## amorphous SiO2 with 2.1 OSiMe3 and 2.1 OH per nm², surface O atom (bonded to H and Si; donating an H bond to O; 3.2 Å below the surface's top heavy atom; one of 2 alike)
HSE06 ΔSCF on r2SCAN+rVV10 geometries results
remark: its lab check passed, but had no case like this; one small patch, and a learned potential made the glass; the surface is metastable, as it has a lower form
EB(O 1s) (E_vac = 0, calibrated to one experimental line): 537.05 eV
O 1s binding energy shift relative to the substrate peak: -0.50 eV